First-principles data

amorphous phase of GeSe, reaction Ge-Ge + H2S → Ge-SH + H-Ge of one molecule with one Ge-Ge bond, at one 2.5 Å bond picked for a low product and as typical, with the attacked Ge bonded to 3 Se and 1 Ge, and the leaving Ge to 4 Ge at angles of 82°, 107° and 112° to the bond, with the molecule beside it, before it reacts by r2SCAN+rVV10 (remark: a learned potential made the glass) => net Bader charge of the germanium atom under attack 0.74 e, net Bader charge on the departing Ge 0.12 e, q_Bader(S of the molecule) 0.00 e, Bader charge on the transferred H atom -0.01 e